1. non-crystalline In–Ga–Zn oxide with [In]:[Ga]:[Zn] = 3:2:1, O atom (neighbours Zn at 1.90 Å (which has 4 O), In at 2.08 Å (5 O), In at 2.10 Å (6 O)), undefected host, quenched structure no. 6: HSE06 ΔSCF on r2SCAN geometries (remark: not checked against measurements; a learned potential made the glass) core-electron binding energy shift ΔCEBE of O 1s from the O mean in the defect-free film -0.93 eV
2. otherwise H-covered Si(001)-2×1 with rebonded SB steps, reaction Ge2H6(g) → Ge2H5* + H* (dissociative adsorption) at the two atoms of the upper terrace's last dimer (bare Si and bare Si), 4.73 nm² cell: r2SCAN+rVV10 length of the newly formed Ge-Si bond in the product 2.39 Å, length of the newly formed H-Si bond in the product 1.49 Å
3. ZrO₂ (zirconium oxide) (P4₂/nmc), beryllium at the zirconium position: DD-RSH-CAM (+3/+2) defect level above the top of the valence band 2.20 eV, (+3/+2) defect level below the bottom of the conduction band 4.44 eV, (+2/-2) defect level above the top of the valence band 2.33 eV, (+2/-2) defect level below the bottom of the conduction band 4.31 eV
4. third transition state in the aqueous cleavage of the Si-O bond of SiF3-OZr(OH)3 (a cluster model of a silicate of Zr) by HF2⁻, 3 further explicit waters, etchant at 1 mol/L, associative path; at this point: Si-F forms: ωB97M-V/SMD//B3LYP-D4 Wiberg bond index of the Si–O bond to the leaving group 0.60, intrinsic atomic orbital (IAO) charge on the Si center 2.05 e, IAO partial charge of the leaving oxygen atom -0.83 e, Si-F Wiberg bond order (forming bond) 0.05
5. Pt atom dissolved interstitially in amorphous Ru₃₇Ta₃₇N₂₆, seeded in the largest open-volume sites and relaxed, site-averaged: r²SCAN (remark: a learned potential made the glass) Bader charge of Pt at the saddle point of the lowest-barrier hop -1.13 e, atoms-in-molecules (AIM) volume of Pt at the saddle of the easiest diffusion jump 21.0 Å^3, local magnetic moment of Pt at the transition state of the lowest-barrier jump 0 μ_B, d_NN(Pt) at the saddle point of the lowest-barrier hop 2.36 Å
6. amorphous In-Zn oxide (In:Zn = 2:1), Zn atom (bonded to 4 O; 2.42 Å from the defect) at interstitial H (charge +1; as a hydroxyl; nearest metals Zn at 2.4 Å, In at 2.6 Å, Zn at 2.8 Å, In at 2.9 Å and In at 2.9 Å): HSE06 on r2SCAN geometries (remark: such values missed their lab check; a learned potential made the glass) ⁶⁷Zn NMR quadrupolar coupling parameter C_Q 21.8 MHz
7. PtI on Pt(111): rev-vdW-DF2 (remark: this method missed its lab check) formation energy relative to Pt(s), HI(g) and H₂(g) -0.81 eV
8. H-Ge(111) surface with each top Ge atom singly terminated, etch step (*Ge)GeH3 → *GeH + GeH2(g) (GeH2 leaving), periodic slab with a lateral area of 1.25 nm²: r2SCAN+rVV10 (remark: its k-points omit Γ, so the gap may be too wide) highest occupied level of the slab relative to the vacuum level before reaction -4.68 eV, pre-reaction lowest unoccupied energy level of the slab with respect to vacuum -3.19 eV, slab HOMO energy vs. vacuum after reaction, with any gas-phase product removed -4.69 eV, lowest unoccupied energy level of the slab relative to vacuum after the reaction step and removal of any gaseous product -3.20 eV
9. amorphous SiO₂ with a surface OH density of 4.1 nm⁻², reaction O-SiH2Me* + H2O → O-SiHMe(OH)* + H2 (co-reactant's ligand exchange; following O-H* + SiH3Me → O-SiH2Me* + H2; the grafted Si is bonded to one O of the surface), periodic cell with a 1.45 nm² cross section: transition-state theory on HSE06-D3(BJ)//r2SCAN+rVV10 with a ωB97M-V cluster correction (remark: r2SCAN+rVV10 missed its lab check on barriers; one patch of a glass that a learned potential made) decadic logarithm of the unimolecular rate constant (s⁻¹) for reaction of the adsorbed complex at 300 °C -0.9, decadic logarithm of the unimolecular rate constant (s⁻¹) for reaction of the adsorbed complex at 400 °C 0.8
10. aqueous cleavage of the Ti-N bond of Ti(NH2)3-NHTi(NH2)3 (a cluster model of a nitrogen-rich nitride of Ti) by H2O2 (keeping its O-O bond), 3 additional explicit water molecules, 1 M etchant, pathway in which the metal first binds the incoming group: PBE0-D3(BJ)/SMD//B3LYP-D4 (remark: this method missed its lab check; includes the metal's uptake of water; the metal may hold too few waters; forms with a further bridge, which can be much lower, were left out) Gibbs free energy of the second transition state (H transfer) relative to the separated reactants at 25 °C -363.9 kJ mol⁻¹, Gibbs energy of the third activated complex (Ti-O bond forming) minus the summed Gibbs energies of the individual reactants at 25 °C -374.1 kJ mol⁻¹, G_rel of intermediate 3 (bond intact, new non-H2O ligand on metal, zero at separated reactants, 25 °C) -448.0 kJ mol⁻¹
11. cubic SrTiO3 (Pm-3m) with La on 6.25% of the Sr sites (1.0×10²¹ cm⁻³), periodic array of neutral dopants, at the undoped r2SCAN lattice, no spin-orbit coupling: LAK on r2SCAN geometries (remark: not checked against measurements; forms that distort the whole host were lower) no. of mobile electrons per dopant atom 1
12. HfN (hafnium nitride) (Fm-3m), free-standing (100) nanofilm (thickness 0.9 nm), thickness of 4 atomic planes: r²SCAN (remark: this method missed its lab check on elements' work functions) Φ 2.19 eV
13. P substituting for Si at the coincidence interface of tetragonal MoSi2(110) with TiN(001), one solute atom per 1.06 nm², matched at 6:12 surface cells, rotated by 1.7°, TiN strained by 2.7% and -3.8%: PBEsol (remark: the same calculation in r2SCAN missed its lab check; an idealized interface, with no sites tried inside the TiN) Rice-Wang change in work of separation per solute atom, solute on the MoSi₂ fracture surface (negative if embrittling) 0.20 eV
14. second transition state in the aqueous cleavage of the Si-F bond of Si(OH)3-F by OH⁻, 4 further explicit waters, etchant at 1 mol/L, associative path; at this point: Si-F breaks: B3LYP-D4/C-PCM Si–F(leaving group) distance 2.128 Å, abs(ν_imag) 162 cm⁻¹
15. aqueous-phase scission of the silicon–oxygen bond in Si(OH)F₂-OSiH₃ (a molecular model for SiO₂) by the F⁻ ion, extra explicit waters: 4, etchant: 1 M, mechanism: associative: ωB97M-V/C-PCM//B3LYP-D4 (remark: this method missed its lab check; in ωB97M-V/SMD it lies below a neighboring minimum, so is no barrier from that side) ΔG(TS4) vs. separated reactants (H transfer, 25 °C) 37.5 kJ mol⁻¹
16. monolayer of MoS2, then modified (S replaced by F: 1.4 per nm²), recoil ejection of MoF from the surface, kick along the outward normal to the group MoF as a whole with ligands that it shared with its neighbours, which has 5 Mo-S and 2 F-Mo bonds to the surface and whose Mo lies 1.58 Å below the highest atom, 1.40 nm² cell at 0 K, one trajectory after a recoil of 15.72 eV: r2SCAN molecular dynamics strongest force attracting the MoF species back towards the surface 11.65 eV/Å, upward displacement of the MoF at maximum restoring force 0.68 Å, polar angle of the MoF flight direction upon escape from the surface 51 degrees, E_trans,∥(MoF) on clearing the surface 0.64 eV, E_kin (rot. + vib.) of the outgoing MoF as it escapes the surface 0.20 eV, kinetic energy in the slab upon escape of the MoF species 2.08 eV
17. reaction chd* → cyclo[CH2CHCHCHCHCH]* + H* on Ru(0001) precovered with 1.3 hfac per nm², 1.59 nm² cell, chd: 1,3-cyclohexadiene, hfac: hexafluoroacetylacetonate: rev-vdW-DF2 breaking C-H bond distance at the TS 1.39 Å, magnitude of the imaginary frequency at the transition state in the rigid-slab approximation 572 cm⁻¹, Bader charge on the adsorbate in the transition state (net) -0.19 e
18. Nb ad-cluster of 2 atoms on Al(111), putative global minimum, unreacted with the surface: r2SCAN+rVV10 (remark: this method missed its lab check) average adatom–adatom binding energy per atom of the cluster, isolated-adatom reference (positive = attractive) 1.05 eV, E_detach (one atom to an isolated adatom) 2.09 eV, E/atom above the bulk metal 2.06 eV, mean adsorption energy per atom relative to free atoms (positive = exothermic) 4.70 eV
19. AlN (aluminum nitride), nitrogen monovacancy adjacent to hafnium at the aluminum position, charge -1, spin 1/2, about C1 symmetry, nucleus: Al with 3 N at 1.92 to 1.95 Å, 2.76 Å from the atom with the most spin: PBEsol on HSE06 geometries (remark: the isotropic part lacks core polarization) isotropic component of the aluminum-27 hyperfine interaction -28.1 MHz, ²⁷Al dipolar hyperfine coupling b (A_∥ = a_iso + 2b) 2.44 MHz
20. pristine (111) facet of Ag, ordered monolayer of the phosphonic acid C6H6F9O3P (R-PO(OH)2 → RPO3H* + ½ H2, R = 1H,1H,2H,2H-perfluorohexyl), grafting density 3.47 molecules/nm², 1 per simulation cell: rev-vdW-DF2 (remark: this kind of calculation missed its lab check; such changes were mostly too negative) overlayer-induced change in work function ΔW 1.17 eV
21. zinc-blende AlP (F-43m), Ru on Al's site, charge +1, no free-carrier scattering, 1e20 defects/cm³: r2SCAN + T-matrix and Boltzmann transport (remark: this method missed its lab check on dopants that give free carriers; the defect's scattering is probably a little low) phononic thermal conductivity k_ph at 200 K 68.7 W/mK, phononic thermal conductivity k_ph at 400 K 39.5 W/mK, phononic thermal conductivity k_ph at 600 K 28.2 W/mK
22. Si-H bond cleavage in Si(SiH₃)₃-H (Si cluster model) by aqueous F⁻, extra explicit waters: 4, etchant: 1 M, mechanism: associative: LC-ωPBE-D3(BJ)/SMD//B3LYP-D4 (remark: this method missed its lab check) ΔG_RC relative to isolated reactants (T = 25 °C) 29.7 kJ mol⁻¹, free energy of the Si–F bond-forming transition state TS1 relative to the isolated reactants at 25 °C 68.1 kJ mol⁻¹, ΔG_IM relative to the sum of the isolated reactants (adduct intermediate, T = 25 °C) 62.8 kJ mol⁻¹, ΔG(separated reactants → TS2) for Si–H bond cleavage with transfer of H at 25 °C 125.1 kJ mol⁻¹, ΔG_PC relative to isolated reactants (T = 25 °C) 12.4 kJ mol⁻¹
23. adsorbate-free GaN(10-10), band of the antisymmetric Ga-N stretch of N bonded to three Ga and Hf (the 3rd highest in wavenumber of 3 such; one mode per cell) at the reacting site after the step HfCl4 → HfCl3* + Cl*, lateral cell size 1.0 nm²: PBEsol (remark: the product may have lower forms) average length of the stretching bonds 1.996 Å
24. tetragonal (P42/nmc) Hf0.5Zr0.5O2 with Sr on 6.25% of the cation sites and Ta on 12.5% of the cation sites, stress-free, one quasi-random Hf13Zr13Ta4Sr2O64 cell: r2SCAN+rVV10 (remark: not checked against measurements; the tetragonal cell is distorted, and is tetragonal only on average) average ion-clamped dielectric constant ε_∞ 4.98
25. amorphous In-Ga oxide (In:Ga = 2:1), O atom (bonded to 3 In and 1 Ga; 3.82 Å from the defect) at an O vacancy (charge 0; the missing O was bonded to 3 In; nearest metals In at 1.7 Å, In at 2.0 Å, In at 2.2 Å, In at 3.2 Å and In at 3.3 Å): LAK on r2SCAN geometries (remark: such values missed their lab check; a learned potential made the glass) C_Q(¹⁷O) 1.78 MHz
26. zero-bias junction of w-Al₀.₆₇Sc₀.₃₃N(0001) with Ti-terminated TiN(111) on both sides, N = 8 cation planes, zigzag-chain ordered alloy, rock-salt TiN electrodes strained to the film, abrupt, single domain, Ta monolayer in place of the first-plane electrode metal at the top interface, polarization pointing away from the bottom interface: r2SCAN+rVV10 (remark: the same calculation in HSE06 missed its lab check; the electrode is strained by up to 5.6%) Φ_n (P pointing away from the interface) 0.68 eV, φ_Bn at the interface where P points from the film into the electrode 1.56 eV, hole injection barrier at the electrode from which the polarization points away 2.69 eV, hole Schottky barrier height with polarization pointing toward the interface 1.81 eV
27. O vacancy near the amorphous La₂O₃/amorphous SiO₂ interface, 4.0 Å from interface 2 on the amorphous La₂O₃ side, bonded to 4 La atoms, E_F at the valence-band top of amorphous La₂O₃, relative to molecular O₂: HISS (remark: one site in one model; not checked against measurements) ΔH_f (q = 0) 6.76 eV, ΔH_f (q = -1) 11.61 eV
28. amorphous Si₃N₄ with F and NH surface densities of 4.3 and 4.3 nm⁻², respectively, etch step (*N)3SiF + CF4(g) → (*N)2SiF2 + *N(CF3) (CF4 breaking the Si-N back bond), site: Si, initial bonds: F 1.58 Å, N 1.73 Å, N 1.77 Å, N 1.80 Å, bond broken: 1.73 Å, cell area: 1.16 nm²: r2SCAN+rVV10 (remark: its edge-sharing tetrahedra may be unusually reactive; one patch of a glass that a learned potential made; one site of one small amorphous model; the surface is metastable, as it has a lower form) new Si-F bond length in the product 1.57 Å, new N-C bond length in the product 1.45 Å
29. zinc-blende GaAs (F-43m), Ga on As's site next to Te on As's site, in its lowest form at each charge: r²SCAN (0/-1) defect level above the top of the valence band 0.35 eV, shift per unit pressure of the (0/-1) defect level measured from the valence band edge, E_T − E_V 3 meV/GPa, linear pressure coefficient of E_CBM − ε(0/-1) 107 meV/GPa
30. HfZrO₄ (hafnium zirconium oxide) (Pc), tantalum at the hafnium position adjacent to silicon at the hafnium position, polar orthorhombic phase, Hf and Zr in alternate (001) planes, charge +1, C1 symmetry, local vibrational mode: the 2nd highest of 3, mostly of atoms other than the defect's Si: r²SCAN (remark: its lab check passed, but had no case like this) ²⁸Si→³⁰Si isotope shift of the harmonic frequency for the defect's Si atom -2.2 cm⁻¹, ¹⁶O → ¹⁸O isotope shift of the harmonic frequency for an O atom 1.67 Å from the defect Si atom -29.4 cm⁻¹
31. reaction NiCp(NO)(g) + 5/2 H2(g) → Ni(s) + 5/2 C2H4(g) + NO(g): ωB97M(2) with measured sublimation enthalpies (remark: the same calculation in ωB97M-V missed its lab check) enthalpy of reaction at 298 K 1.24 eV
32. amorphous Ga2O3, Ga atom (neighbours O at 1.92, 1.93, 2.00 and 2.09 Å; H at 1.56 Å; nearest metal Ga at 2.92 Å; 1.56 Å from the defect) at an O vacancy with one H 3.0 Å away (charge -1; as H on metal; the missing O was bonded to 3 Ga; the metals nearest to the vacant site are Ga at 1.0 Å, Ga at 1.8 Å, Ga at 2.5 Å, Ga at 3.0 Å and Ga at 3.2 Å): r²SCAN (remark: not checked against measurements; a learned potential made the glass; metals trap two of the electrons; includes a lasting rearrangement of the glass; without the cell's charged background, about 0.2 eV higher per unit of positive charge; with the core hole its sign may differ) ΔE_B(Ga 1s, initial state) with respect to the pristine-film Ga average -0.56 eV, initial-state Ga 1s core-level binding energy shift relative to the same atom in the defect-free structure -0.56 eV